Computed values

revPBE+D3(BJ) run on Ca2SrPBi, (110) slab, ≈9-Å-thick layer with the outermost Bi substituted by Sb, indices in the ordered crystal's lattice basis finished: ionization energy = 3.50 eV
rev-vdW-DF2 run on CdP2SnS6 (R-3), 2D form, 1 layer thick finished: ionization energy = 5.90 eV
HSE06@PBE run on silver chloride (10-10) surface (P63mc), slab thickness = 3.6 Å finished: ionization energy = 6.64 eV; vs experiment: AgCl (Fm-3m): ionisation energy 7.55 eV (UPS)
PBEsol run on Al2PAs (11-20) surface (P3m1), slab thickness = 9.8 Å finished: ionization energy = 5.60 eV
PBEsol+D3 run on In3AsSb2 (1 0 0) surface (Imm2), slab thickness = 6.9 Å finished: ionization energy = 4.66 eV
PBEsol+D3 run on rhombohedral bismuth selenide, 2D form, layer count 2 finished: ionization energy = 5.70 eV
PBE run on ZrSiO4 (I41/amd), (110) surface, 7.0 Å film finished: ionization energy = 7.81 eV
LDA run on Zn2CaSb2 (11-20) surface (P-3m1), slab thickness = 6.6 Å finished: ionization energy = 4.01 eV